First-principles data

When bcc Mo Σ17 (1 -5 5)/(-7 -1 1) asymmetric grain boundary (61.9°) with interstitial C (site ranked 41 of 64 from the most stable by a learned potential, 0.71 solute atoms per nm²) is calculated with r²SCAN (remark: may depend on the cell's size), the shortest C–Mo interatomic distance is 2.00 angstrom, the Bader charge qB of the C impurity is -1.57 e and the V_Voronoi(C solute) is 9.4 Å³.